DFT results

When orthorhombic perovskite GdRuO₃ is calculated with r2SCAN, the net magnetization is 0.00 μ_B/atom. When Cs2 Gd1 Na1 P2 (Ibam) is calculated with r²SCAN+rVV10, the net magnetization is 1.17 μ_B/atom.